crystal	space group	case	method	remark	result
HgSnAs2	I-42d	(100) surface	r²SCAN	on (100), next to Hg and Sn	DFT-r2SCAN reaction barrier for H2 dissociation starting from the free molecule and clean surface 0.82 eV; r²SCAN transition state energy for dissociative chemisorption of H2 0.82 eV
Ca2Ta2O7	Fd-3m	-	HSE06	-	theoretical bandgap 3.9 eV
BaTb2O4	Cmcm	-	r²SCAN	-	particle elongation (Gibbs–Wulff construction) 1.19; equilibrium crystal shape (ECS) flatness 1.04; relative area of the most exposed facet family in the Wulff construction 54 %; mean surface energy of the equilibrium morphology 0.91 J/m2; formation energy at a particle size of 5 nm -3.414 eV atom⁻¹; sphericity of the Wulff shape 0.88
Cu16CdGa6ZrB8S32	I-4	-	r2SCANh	-	net magnetic moment μ 0.0 μB per atom
InAl(BO3)2	R-3	-	r²SCAN	-	atomic volume 9 Å^3/atom
Hf3Ni3Sb4	I-43d	-	r2SCAN+rVV10	-	K0 139 GPa
HfTa2N	P4/nmm	-	r²SCAN	-	atomic volume 15 Å^3/atom
Cu2TaNiTe4	Fmm2	(111) surface	r2SCAN+rVV10	-	E_surf 0.5 J/m2